1. Co$_{2}$Fe$_{4}$MnPd [I4/mmm, no. 139]: PBEsol+DMFT largest lasting magnetic moment of any d shell in the paramagnetic regime 2.904 μ_B, largest instantaneous d-shell moment m$_{inst}$ 3.260 μ_B
2. KNi2S2 [I4/mmm]: PBEsol+DMFT largest lasting magnetic moment of any d shell in the paramagnetic regime 0.251 μ_B, largest instantaneous d-shell moment m$_{inst}$ 1.066 μ_B, QP mass enhancement 1.632
3. C15 Co$_{2}$Zr [Fd-3m, no. 227]: PBEsol+DMFT largest lasting magnetic moment of any d shell in the paramagnetic regime 0.232 μ_B, largest instantaneous d-shell moment m$_{inst}$ 1.478 μ_B, QP mass enhancement 1.411
4. FeMg6Ge2 [P-62m], -4.5% biaxial strain in the (11-20) plane, other dimensions held: PBEsol+DMFT largest lasting magnetic moment of any d shell in the paramagnetic regime 1.482 μ_B, largest instantaneous d-shell moment m$_{inst}$ 2.029 μ_B, QP mass enhancement 3.759
5. AlFeRh$_{2}$ [P4/mmm, no. 123], using the FeRh$_{2}$In cell parameters: PBEsol+DMFT largest lasting magnetic moment of any d shell in the paramagnetic regime 3.079 μ_B, largest instantaneous d-shell moment m$_{inst}$ 3.188 μ_B
6. BiFe$_{2}$NPSr$_{2}$ [Cm, no. 8]: PBEsol+DMFT largest lasting magnetic moment of any d shell in the paramagnetic regime 0.746 μ_B, largest instantaneous d-shell moment m$_{inst}$ 1.970 μ_B, QP mass enhancement 1.702
7. SFMO [P4/mmm, no. 123], ordered P4/mmm structure with 33% unlike-atom pairs: PBEsol+DMFT largest lasting magnetic moment of any d shell in the paramagnetic regime 4.282 μ_B, largest instantaneous d-shell moment m$_{inst}$ 4.368 μ_B
8. GeN$_{2}$Ti$_{3}$ [P6$_{3}$/mmc, no. 194]: PBEsol+DMFT largest lasting magnetic moment of any d shell in the paramagnetic regime 0.081 μ_B, largest instantaneous d-shell moment m$_{inst}$ 1.549 μ_B, QP mass enhancement 1.179
9. Co$_{5}$P$_{2}$Y$_{2}$ [P4/mmm, no. 123], +3% biaxial strain parallel to (001), zero out-of-plane strain: PBEsol+DMFT largest lasting magnetic moment of any d shell in the paramagnetic regime 0.537 μ_B, largest instantaneous d-shell moment m$_{inst}$ 1.493 μ_B, QP mass enhancement 1.653
10. CdI2-type palladium ditelluride, +1.5% equibiaxial strain in (10-10): PBEsol+DMFT largest lasting magnetic moment of any d shell in the paramagnetic regime 0.020 μ_B, largest instantaneous d-shell moment m$_{inst}$ 0.822 μ_B, QP mass enhancement 1.019
11. Al$_{2}$CdCo$_{4}$Mn [Pmmm, no. 47], using the MnCo$_{4}$Al$_{2}$In cell parameters: PBEsol+DMFT largest lasting magnetic moment of any d shell in the paramagnetic regime 3.235 μ_B, largest instantaneous d-shell moment m$_{inst}$ 3.462 μ_B
12. Cu$_{4}$MnZn$_{5}$ [P4/mmm, no. 123]: PBEsol+DMFT largest lasting magnetic moment of any d shell in the paramagnetic regime 2.719 μ_B, largest instantaneous d-shell moment m$_{inst}$ 3.057 μ_B
13. Co$_{3}$CrV$_{4}$ [P4/mmm, no. 123]: PBEsol+DMFT largest lasting magnetic moment of any d shell in the paramagnetic regime 0.800 μ_B, largest instantaneous d-shell moment m$_{inst}$ 1.959 μ_B, QP mass enhancement 1.915
14. SrCu3Ge4O12 [Im-3], +2% biaxial strain in the (001) plane: PBEsol+DMFT largest lasting magnetic moment of any d shell in the paramagnetic regime 0.903 μ_B, largest instantaneous d-shell moment m$_{inst}$ 0.960 μ_B
15. Pt5Ni4Cu [P4/mmm]: PBEsol+DMFT largest lasting magnetic moment of any d shell in the paramagnetic regime 0.337 μ_B, largest instantaneous d-shell moment m$_{inst}$ 1.063 μ_B, QP mass enhancement 1.544
16. AlGaMn$_{2}$Ni$_{2}$Ti$_{2}$ [P-4m2, no. 115]: PBEsol+DMFT largest lasting magnetic moment of any d shell in the paramagnetic regime 0.465 μ_B, largest instantaneous d-shell moment m$_{inst}$ 1.849 μ_B, QP mass enhancement 1.379